Relaxed structures from a DFT study of these cases:
- a Si vacancy with added 3 H near the interface of nitrided SiO2 on 4H-SiC(11-20)
- a Si vacancy near the interface of nitrided SiO2 on 4H-SiC(11-20)

They can include metastable forms and reference structures, such as a clean host or a free molecule. Learned potentials proposed many of the starting structures, and made any amorphous part.

A periodic cell (C68H7N12O60Si106, net moment 1 μB), relaxed in r2SCAN:
253
Lattice="10.6618 0 0 0 10.0772 0 0.2082 1.0451 27.3764" pbc="T T T"
Si 2.634 0.173 0.597
C 2.724 2.134 0.56
Si 0.948 2.885 0.634
Si 8.015 0.405 0.726
Si 9.95 5.39 0.681
Si 6.197 7.82 0.71
C 6.302 9.693 0.699
Si 6.268 2.858 0.781
Si 4.587 5.29 0.775
Si 0.934 7.845 0.772
N 1.004 9.609 0.849
N 7.853 2.155 0.907
N 0.876 4.648 0.851
N 6.212 4.61 0.895
N 4.622 7.043 0.904
N 10.008 7.14 0.898
C 0.041 2.132 2.131
C 8.933 4.672 2.123
C 3.618 9.664 2.126
Si 0.074 0.243 2.169
Si 5.375 0.268 2.198
C 5.347 2.151 2.243
Si 3.582 2.749 2.2
Si 8.911 2.782 2.175
C 3.582 4.646 2.217
Si 1.819 5.277 2.202
Si 7.164 5.289 2.196
C 1.873 7.158 2.22
C 7.204 7.176 2.151
Si 3.644 7.758 2.206
Si 8.978 7.804 2.18
C 8.961 9.705 2.156
Si 2.718 0.224 3.709
Si 8.069 0.253 3.734
C 2.693 2.123 3.725
C 8.063 2.156 3.75
Si 0.918 2.757 3.721
C 0.934 4.65 3.747
Si 9.821 5.288 3.726
C 9.829 7.189 3.749
Si 6.297 7.804 3.73
C 0.937 9.692 3.739
C 6.285 9.696 3.726
Si 6.271 2.772 3.762
C 6.284 4.666 3.757
Si 4.494 5.279 3.76
C 4.516 7.18 3.763
Si 0.956 7.799 3.754
Si 0.06 0.245 5.282
Si 5.393 0.245 5.27
C 0.05 2.139 5.274
C 5.381 2.14 5.287
Si 3.599 2.756 5.273
Si 8.938 2.767 5.289
C 3.603 4.646 5.288
C 8.938 4.657 5.274
Si 1.825 5.278 5.284
Si 7.163 5.288 5.289
C 1.839 7.176 5.287
C 7.174 7.183 5.272
Si 3.618 7.802 5.287
Si 8.948 7.806 5.286
C 3.613 9.691 5.262
C 8.944 9.694 5.278
C 2.716 2.138 6.818
C 8.049 2.144 6.83
Si 0.94 2.762 6.816
Si 6.271 2.767 6.823
C 0.941 4.651 6.822
C 6.274 4.656 6.826
Si 4.497 5.282 6.824
Si 9.829 5.286 6.818
C 4.502 7.178 6.824
C 9.834 7.181 6.823
Si 0.949 7.802 6.821
Si 6.277 7.807 6.806
C 0.946 9.691 6.826
C 6.277 9.694 6.809
Si 2.722 10.322 6.812
Si 8.055 10.326 6.82
C 7.167 7.184 8.338
Si 5.388 10.326 8.345
C 5.382 2.141 8.354
C 10.714 2.139 8.358
Si 3.606 2.764 8.362
Si 8.937 2.764 8.37
C 3.608 4.653 8.359
C 8.938 4.655 8.36
Si 1.831 5.282 8.357
Si 7.163 5.289 8.362
C 1.84 7.178 8.351
Si 3.615 7.804 8.359
Si 8.945 7.804 8.359
C 3.611 9.693 8.354
C 8.944 9.693 8.362
Si 10.721 10.323 8.371
C 2.715 2.137 9.907
C 8.047 2.142 9.916
Si 0.937 2.758 9.9
Si 6.268 2.771 9.889
C 0.94 4.648 9.893
C 6.273 4.65 9.895
Si 4.5 5.282 9.896
Si 9.826 5.282 9.901
C 4.505 7.181 9.9
C 9.846 7.179 9.888
Si 0.957 7.802 9.887
Si 6.273 7.818 9.879
C 0.951 9.69 9.92
C 6.278 9.701 9.881
Si 2.726 10.321 9.903
Si 8.059 10.325 9.906
C 7.29 7.11 11.251
C 10.717 2.132 11.441
C 5.383 2.176 11.422
Si 3.593 2.771 11.448
C 8.939 4.637 11.449
C 3.615 4.651 11.426
Si 1.834 5.273 11.423
Si 7.161 5.271 11.438
C 1.838 7.181 11.41
Si 3.616 7.804 11.434
Si 8.985 7.819 11.445
C 3.617 9.704 11.449
Si 5.396 10.359 11.401
Si 8.934 2.752 11.466
C 8.949 9.704 11.453
Si 10.729 10.314 11.476
H 5.513 7.376 12.925
C 6.303 9.86 12.943
C 2.678 2.149 13.037
Si 0.905 2.729 13.007
Si 6.262 2.791 12.987
C 0.94 4.633 12.974
C 6.276 4.688 13.027
Si 4.468 5.274 12.99
Si 9.852 5.285 12.96
C 4.455 7.132 12.991
C 9.888 7.173 12.969
Si 1.002 7.79 12.978
H 6.289 8.777 13.031
Si 2.714 10.343 12.999
Si 8.095 10.329 13.023
C 8.042 2.155 13.051
C 0.961 9.68 13.079
N 10.598 2.014 14.327
N 5.235 2.179 14.283
N 3.495 4.621 14.316
N 2.014 7.109 14.252
Si 1.895 5.368 14.41
N 9.032 9.592 14.367
Si 5.346 10.503 14.383
Si 9.02 2.78 14.545
Si 3.642 2.88 14.477
Si 7.265 5.356 14.504
N 7.447 7.093 14.518
Si 3.591 7.83 14.473
Si 9.016 7.828 14.486
C 3.66 9.699 14.476
C 9.028 4.679 14.56
Si 10.622 10.343 14.57
H 6.697 7.613 14.956
H 3.143 10.048 15.381
O 6.33 10.059 15.585
O 0.963 5.106 15.739
O 9.844 7.143 15.75
H 8.44 2.28 15.811
O 6.436 4.864 15.808
Si 10.038 5.514 15.924
O 4.238 7.337 15.888
O 3.136 2.516 16.001
O 0.471 9.91 16.085
O 4.14 4.678 17.143
Si 5.728 5.025 17.233
Si 6.395 10.007 17.172
Si 3.322 3.312 17.419
O 9.553 5.072 17.407
Si 4.645 7.587 17.433
O 7.781 9.333 17.586
O 5.149 9.105 17.657
Si 0.541 9.969 17.719
O 6.407 1.413 17.755
O 5.848 6.549 17.751
O 0.381 1.436 18.138
O 1.89 3.57 18.091
O 6.393 3.99 18.271
O 1.965 9.438 18.277
O 3.418 7.325 18.448
O 4.21 2.486 18.507
O 10.087 9.132 18.566
Si 5.818 2.549 18.716
Si 0.934 2.655 19.022
Si 9.874 5.022 18.989
Si 8.535 9.273 19.01
O 0.44 6.036 19.321
Si 2.75 8.498 19.342
O 10.309 3.533 19.445
O 7.892 8.016 19.793
O 8.617 5.488 19.906
O 8.269 10.579 19.942
O 3.957 9.287 20.066
O 6.294 2.299 20.222
O 1.804 2.151 20.283
O 1.791 7.9 20.503
Si 0.663 6.78 20.746
Si 8.434 6.859 20.772
Si 7.208 1.188 20.965
O 9.902 7.397 21.233
Si 4.565 9.765 21.479
O 6.152 10.128 21.465
O 3.748 1.029 21.829
Si 2.352 1.823 21.751
O 1.042 5.704 21.902
O 7.464 6.623 22.033
O 8.056 1.955 22.116
O 1.181 0.959 22.475
O 4.3 8.578 22.544
O 2.653 3.155 22.627
O 9.687 4.107 22.637
O 7.007 4.214 22.934
Si 8.33 3.271 23.032
Si 0.184 5.146 23.163
Si 6.842 5.79 23.292
O 5.305 6.299 23.557
Si 4.942 7.876 23.846
O 10.18 6.356 23.972
O 6.396 8.526 24.056
Si 1.028 10.833 24.072
Si 2.32 3.383 24.195
O 1.206 4.534 24.246
O 10.14 10.713 24.439
O 1.917 9.578 24.524
O 8.591 2.784 24.563
O 7.691 5.977 24.668
O 1.655 2.05 24.822
O 8.889 8.255 25.044
O 7.564 10.521 25.01
O 3.607 3.743 25.086
Si 9.099 6.655 25.114
O 4.014 8.216 25.142
Si 8.899 1.331 25.192
Si 7.435 8.932 25.196
Si 2.856 9.168 25.774
Si 4.046 3.995 26.618
O 9.537 6.123 26.579
O 6.91 8.4 26.622
O 3.396 10.49 26.614
O 9.171 1.319 26.779
O 5.599 3.477 26.828
H 0.412 3.619 26.777
O 4.114 5.624 26.842
O 1.889 8.367 26.797
H 5.972 11.085 27.185

A periodic cell (C68H7N12O60Si106, charge +1), relaxed in r2SCAN:
253
Lattice="10.6618 0 0 0 10.0772 0 0.2082 1.0451 27.3764" pbc="T T T"
Si 2.63 0.173 0.591
C 2.72 2.134 0.559
Si 0.945 2.885 0.629
Si 8.013 0.405 0.72
Si 9.946 5.389 0.676
Si 6.192 7.821 0.707
C 6.299 9.694 0.7
Si 6.265 2.859 0.777
Si 4.583 5.291 0.771
Si 0.93 7.846 0.768
N 7.849 2.155 0.91
N 0.871 4.647 0.853
N 6.208 4.611 0.898
N 4.62 7.042 0.908
N 10.004 7.14 0.903
N 1 9.608 0.851
C 0.037 2.132 2.131
C 8.93 4.672 2.125
C 3.613 9.664 2.127
Si 0.07 0.244 2.165
Si 5.37 0.269 2.193
C 5.343 2.152 2.244
Si 3.578 2.749 2.195
Si 8.908 2.782 2.171
C 3.578 4.646 2.218
Si 1.814 5.277 2.198
Si 7.16 5.289 2.193
C 1.868 7.159 2.223
C 7.198 7.177 2.158
Si 3.639 7.759 2.203
Si 8.973 7.805 2.177
C 8.957 9.705 2.157
Si 2.713 0.224 3.704
Si 8.064 0.254 3.729
C 2.689 2.123 3.725
Si 0.914 2.757 3.716
C 0.929 4.649 3.748
Si 9.816 5.287 3.721
Si 6.288 7.806 3.728
C 0.933 9.692 3.74
C 6.281 9.696 3.729
C 8.059 2.156 3.751
Si 6.267 2.772 3.757
C 6.28 4.666 3.759
Si 4.489 5.279 3.755
C 4.51 7.18 3.767
C 9.823 7.188 3.753
Si 0.95 7.8 3.75
Si 0.056 0.245 5.278
Si 5.387 0.247 5.264
C 0.046 2.138 5.276
C 5.377 2.14 5.288
Si 3.594 2.756 5.268
Si 8.934 2.765 5.285
C 3.599 4.646 5.289
C 8.934 4.656 5.275
Si 1.82 5.277 5.28
Si 7.159 5.285 5.286
C 1.833 7.175 5.29
C 7.169 7.18 5.285
Si 3.61 7.804 5.282
Si 8.943 7.808 5.283
C 3.608 9.692 5.264
C 8.939 9.694 5.28
C 2.713 2.139 6.82
C 8.044 2.142 6.832
Si 0.936 2.761 6.813
Si 6.266 2.765 6.818
C 0.937 4.65 6.824
C 6.269 4.655 6.826
Si 4.489 5.279 6.819
Si 9.826 5.281 6.813
C 4.49 7.177 6.828
C 9.83 7.178 6.825
Si 0.944 7.805 6.818
Si 6.257 7.814 6.803
C 0.942 9.691 6.829
C 6.271 9.694 6.813
Si 2.717 10.324 6.807
Si 8.052 10.326 6.815
C 7.174 7.172 8.347
Si 5.382 10.332 8.34
C 5.377 2.143 8.355
C 10.712 2.138 8.361
Si 3.599 2.763 8.36
Si 8.935 2.758 8.367
C 8.937 4.649 8.36
C 3.604 4.653 8.36
Si 1.824 5.278 8.355
Si 7.163 5.273 8.355
C 1.824 7.176 8.359
Si 3.607 7.809 8.359
Si 8.944 7.811 8.354
C 3.606 9.694 8.358
C 8.941 9.693 8.365
Si 10.721 10.323 8.369
C 2.713 2.139 9.91
C 8.046 2.142 9.92
Si 0.935 2.756 9.901
Si 6.264 2.762 9.889
C 0.94 4.647 9.896
C 6.27 4.647 9.888
Si 4.493 5.277 9.893
Si 9.825 5.266 9.897
C 4.502 7.18 9.902
C 9.827 7.166 9.886
Si 0.963 7.812 9.902
Si 6.247 7.843 9.871
C 0.948 9.691 9.925
C 6.277 9.71 9.882
Si 2.726 10.325 9.906
Si 8.062 10.328 9.904
C 7.336 7.097 11.186
C 10.719 2.135 11.447
C 5.382 2.177 11.425
C 3.615 4.652 11.425
Si 7.17 5.239 11.426
Si 1.834 5.272 11.427
C 1.84 7.181 11.415
Si 3.615 7.811 11.44
Si 5.392 10.364 11.408
Si 8.937 2.744 11.472
Si 3.59 2.771 11.452
C 8.949 4.634 11.451
Si 9.01 7.845 11.473
C 3.616 9.706 11.452
C 8.952 9.714 11.457
Si 10.738 10.321 11.485
H 5.52 7.383 12.933
C 6.308 9.86 12.941
C 2.682 2.153 13.041
Si 0.909 2.731 13.017
Si 6.264 2.788 12.987
C 0.946 4.635 12.978
C 6.282 4.696 13.019
Si 4.466 5.277 12.987
Si 9.861 5.282 12.969
C 4.461 7.136 12.985
C 9.899 7.174 12.973
Si 1.014 7.797 12.988
Si 2.719 10.348 13.007
Si 8.098 10.335 13.037
C 8.045 2.159 13.056
H 6.287 8.78 13.05
C 0.965 9.685 13.085
N 10.6 2.017 14.332
N 5.241 2.185 14.282
N 3.502 4.625 14.312
N 2.026 7.112 14.252
Si 1.902 5.371 14.418
N 9.039 9.596 14.368
Si 5.354 10.508 14.393
Si 3.646 2.884 14.486
Si 7.275 5.36 14.503
N 7.449 7.103 14.477
Si 3.603 7.837 14.483
Si 9.022 7.836 14.493
C 3.668 9.704 14.479
Si 9.024 2.783 14.556
C 9.033 4.682 14.562
Si 10.63 10.347 14.585
H 6.703 7.613 14.938
H 3.155 10.049 15.389
O 6.347 10.057 15.58
O 0.966 5.115 15.74
H 8.439 2.283 15.819
O 6.432 4.882 15.795
O 9.839 7.145 15.75
Si 10.041 5.515 15.938
O 4.255 7.335 15.883
O 3.14 2.52 16.002
O 0.479 9.904 16.087
O 4.146 4.678 17.134
Si 5.732 5.028 17.233
Si 6.406 10.008 17.174
Si 3.327 3.315 17.428
O 9.55 5.072 17.41
Si 4.653 7.589 17.437
O 5.154 9.11 17.643
O 7.791 9.331 17.584
O 6.411 1.419 17.74
O 5.857 6.552 17.746
Si 0.549 9.968 17.729
O 0.388 1.439 18.126
O 1.893 3.572 18.09
O 6.406 3.988 18.255
O 1.975 9.438 18.276
O 3.42 7.324 18.438
O 4.22 2.49 18.507
O 10.093 9.13 18.564
Si 5.829 2.55 18.715
Si 0.936 2.654 19.023
Si 9.873 5.02 18.999
Si 8.541 9.269 19.014
O 0.439 6.033 19.32
Si 2.756 8.494 19.344
O 10.307 3.528 19.44
O 7.893 8.011 19.787
O 8.613 5.485 19.909
O 8.274 10.578 19.939
O 3.97 9.274 20.063
O 6.308 2.299 20.216
O 1.805 2.146 20.278
O 1.794 7.896 20.498
Si 0.664 6.778 20.747
Si 8.433 6.859 20.775
Si 7.215 1.186 20.968
O 9.903 7.397 21.23
Si 4.571 9.761 21.479
O 6.157 10.127 21.462
Si 2.354 1.818 21.748
O 3.75 1.026 21.817
O 1.042 5.701 21.901
O 7.463 6.625 22.035
O 8.061 1.953 22.118
O 1.183 0.953 22.472
O 4.302 8.579 22.547
O 2.653 3.151 22.623
O 9.688 4.105 22.638
O 7.008 4.212 22.932
Si 8.331 3.271 23.033
Si 0.185 5.143 23.163
Si 6.84 5.787 23.292
O 5.304 6.297 23.558
Si 4.942 7.873 23.847
O 10.182 6.354 23.973
O 6.394 8.525 24.062
Si 1.027 10.83 24.069
Si 2.319 3.379 24.19
O 1.207 4.531 24.246
O 10.138 10.711 24.439
O 1.912 9.573 24.526
O 8.589 2.784 24.565
O 7.69 5.975 24.669
O 1.656 2.046 24.82
O 8.891 8.253 25.049
O 7.563 10.52 25.021
O 3.606 3.739 25.084
Si 9.097 6.652 25.11
O 4.014 8.212 25.145
Si 8.899 1.33 25.19
Si 7.436 8.93 25.198
Si 2.854 9.164 25.77
Si 4.043 3.995 26.611
O 9.533 6.12 26.58
O 6.914 8.396 26.629
O 3.393 10.486 26.617
O 9.173 1.321 26.78
O 5.595 3.476 26.829
H 0.405 3.618 26.775
O 4.109 5.623 26.843
O 1.89 8.364 26.801
H 5.969 11.084 27.184

A periodic cell (C68H7N12O60Si106, charge +1), relaxed in r2SCAN:
253
Lattice="10.6618 0 0 0 10.0772 0 0.2082 1.0451 27.3764" pbc="T T T"
Si 2.623 0.17 0.588
C 2.713 2.131 0.554
Si 0.937 2.881 0.624
Si 8.004 0.401 0.717
Si 9.937 5.387 0.67
Si 6.183 7.819 0.701
C 6.29 9.692 0.694
Si 6.258 2.855 0.773
N 0.862 4.644 0.842
Si 4.577 5.288 0.768
Si 0.922 7.843 0.758
N 0.993 9.606 0.842
N 7.843 2.151 0.901
N 6.2 4.607 0.89
N 4.611 7.039 0.902
N 9.996 7.137 0.891
C 0.03 2.128 2.124
C 8.922 4.668 2.116
C 7.191 7.173 2.144
C 3.606 9.66 2.122
Si 0.062 0.24 2.158
Si 5.363 0.265 2.19
C 5.336 2.148 2.238
Si 3.571 2.745 2.192
Si 8.901 2.778 2.164
C 3.57 4.643 2.212
Si 1.807 5.274 2.189
Si 7.153 5.286 2.187
C 1.86 7.155 2.21
Si 3.631 7.754 2.199
Si 8.966 7.8 2.168
C 8.949 9.701 2.15
Si 2.706 0.219 3.7
Si 8.056 0.249 3.723
C 2.682 2.119 3.72
C 8.052 2.152 3.743
Si 0.907 2.753 3.708
C 0.922 4.645 3.737
Si 9.809 5.284 3.713
C 9.816 7.185 3.741
Si 0.943 7.795 3.738
Si 6.284 7.8 3.721
C 0.925 9.687 3.731
C 6.273 9.692 3.723
Si 6.259 2.768 3.752
C 6.272 4.662 3.751
Si 4.482 5.275 3.75
C 4.503 7.176 3.762
Si 0.047 0.241 5.268
Si 5.381 0.24 5.262
C 5.369 2.135 5.283
C 10.7 2.134 5.267
Si 3.588 2.751 5.263
Si 8.927 2.763 5.277
C 3.591 4.641 5.284
C 8.926 4.652 5.265
Si 1.814 5.273 5.267
Si 7.151 5.284 5.277
C 1.827 7.17 5.274
C 7.16 7.178 5.269
Si 3.605 7.797 5.28
Si 8.934 7.801 5.271
C 3.601 9.686 5.26
C 8.931 9.69 5.272
C 2.706 2.133 6.816
C 8.036 2.138 6.823
Si 0.929 2.757 6.801
Si 6.259 2.761 6.813
C 0.929 4.645 6.81
C 6.262 4.65 6.82
Si 4.485 5.276 6.813
Si 9.817 5.281 6.801
C 4.489 7.173 6.829
C 9.82 7.175 6.813
Si 0.935 7.797 6.796
Si 6.264 7.8 6.799
C 0.934 9.686 6.817
C 6.263 9.688 6.809
Si 2.71 10.316 6.803
Si 8.04 10.321 6.807
C 10.702 2.133 8.348
C 8.925 4.647 8.349
Si 1.82 5.275 8.334
Si 7.151 5.283 8.345
C 1.827 7.171 8.328
C 7.146 7.177 8.34
Si 8.92 7.799 8.337
Si 5.379 10.319 8.342
C 5.372 2.135 8.354
Si 3.597 2.758 8.352
Si 8.925 2.758 8.355
C 3.599 4.649 8.359
Si 3.601 7.798 8.357
C 3.6 9.686 8.358
C 8.928 9.688 8.355
Si 10.703 10.32 8.35
Si 0.911 7.799 9.825
C 2.705 2.132 9.907
C 8.039 2.136 9.912
Si 0.925 2.747 9.882
Si 6.261 2.765 9.881
C 0.925 4.634 9.873
C 6.269 4.645 9.89
Si 4.496 5.273 9.89
Si 9.812 5.274 9.879
C 4.498 7.174 9.934
C 9.814 7.172 9.869
Si 6.277 7.806 9.879
C 0.932 9.685 9.907
C 6.267 9.693 9.889
Si 2.709 10.319 9.892
Si 8.048 10.32 9.895
C 1.786 7.171 11.327
C 10.71 2.123 11.436
C 5.378 2.172 11.429
Si 3.588 2.761 11.441
C 3.607 4.645 11.424
C 8.935 4.634 11.442
Si 1.821 5.256 11.38
Si 7.161 5.275 11.415
C 7.222 7.139 11.352
Si 3.535 7.821 11.404
Si 8.97 7.805 11.414
Si 5.388 10.351 11.407
Si 8.926 2.748 11.455
C 3.601 9.701 11.458
C 8.935 9.694 11.452
Si 10.713 10.309 11.458
H 6.721 7.453 12.264
Si 9.857 5.277 12.948
Si 0.998 7.806 12.865
C 2.681 2.139 13.043
Si 0.904 2.71 12.994
Si 6.257 2.81 12.982
C 0.948 4.619 12.95
C 6.267 4.734 13.024
Si 4.437 5.24 13.001
C 9.903 7.167 12.965
C 6.269 9.848 12.974
Si 2.712 10.346 12.999
Si 8.08 10.318 13.021
C 8.032 2.158 13.05
C 3.916 7.057 13.129
H 6.172 8.773 13.13
C 0.968 9.669 13.08
N 2.334 7.032 13.967
N 10.601 2.011 14.323
N 5.26 2.2 14.303
N 3.518 4.56 14.33
Si 1.951 5.294 14.353
N 9.032 9.599 14.363
Si 5.373 10.545 14.417
Si 3.652 2.838 14.497
Si 9.022 2.781 14.545
Si 7.279 5.372 14.511
N 7.458 7.11 14.539
Si 9.028 7.843 14.481
C 3.658 9.792 14.533
C 9.05 4.688 14.559
Si 10.622 10.341 14.576
Si 3.685 7.984 14.663
H 6.769 7.607 15.093
H 3.149 10.192 15.42
O 6.307 10.022 15.621
O 1.025 5.265 15.688
O 9.878 7.182 15.737
H 8.446 2.287 15.814
O 6.449 4.884 15.809
Si 10.068 5.552 15.913
O 3.156 2.496 16.023
O 4.207 7.413 16.054
O 0.489 9.895 16.077
O 4.173 4.682 17.142
Si 5.76 5.025 17.248
Si 6.452 10.024 17.209
Si 3.359 3.313 17.436
O 9.635 5.086 17.393
Si 4.718 7.61 17.596
O 7.859 9.371 17.573
O 6.457 1.447 17.735
Si 0.579 9.949 17.721
O 5.91 6.544 17.778
O 5.246 9.118 17.785
O 0.462 1.421 18.128
O 1.922 3.581 18.087
O 2 9.359 18.227
O 6.433 3.997 18.277
O 4.253 2.489 18.512
O 3.519 7.323 18.62
O 10.13 9.132 18.585
Si 5.861 2.556 18.727
Si 0.979 2.651 19.026
Si 9.921 5.023 18.992
Si 8.574 9.272 19.022
O 0.478 6.037 19.343
O 10.342 3.522 19.424
Si 2.753 8.523 19.405
O 7.905 8 19.756
O 8.641 5.482 19.876
O 8.291 10.566 19.961
O 3.897 9.41 20.103
O 6.333 2.298 20.225
O 1.856 2.15 20.279
O 1.769 7.938 20.541
Si 0.665 6.79 20.774
Si 8.432 6.846 20.753
Si 7.232 1.185 20.987
O 9.89 7.394 21.229
Si 4.563 9.815 21.519
O 6.159 10.138 21.471
Si 2.366 1.847 21.773
O 3.782 1.088 21.914
O 1.047 5.719 21.927
O 7.446 6.608 21.997
O 8.079 1.957 22.129
O 1.189 0.967 22.465
O 4.295 8.59 22.537
O 2.612 3.2 22.627
O 9.688 4.122 22.645
O 7.005 4.212 22.928
Si 8.335 3.28 23.044
Si 0.18 5.16 23.184
Si 6.832 5.79 23.275
O 5.297 6.304 23.537
Si 4.935 7.878 23.838
O 10.173 6.381 23.971
O 6.389 8.531 24.044
Si 1.021 10.838 24.063
Si 2.301 3.399 24.204
O 1.188 4.55 24.28
O 10.13 10.72 24.422
O 1.907 9.581 24.515
O 8.59 2.794 24.573
O 7.684 5.99 24.647
O 1.645 2.054 24.816
O 8.878 8.268 25.05
O 7.553 10.531 25.003
O 3.6 3.744 25.082
Si 9.085 6.668 25.11
O 4.005 8.215 25.132
Si 8.893 1.332 25.187
Si 7.421 8.941 25.189
Si 2.846 9.166 25.763
Si 4.037 3.994 26.612
O 9.517 6.122 26.573
O 6.889 8.403 26.612
O 3.386 10.486 26.609
O 9.165 1.309 26.775
O 5.588 3.473 26.823
H 0.398 3.611 26.77
O 4.102 5.622 26.837
O 1.878 8.364 26.786
H 5.959 11.084 27.18
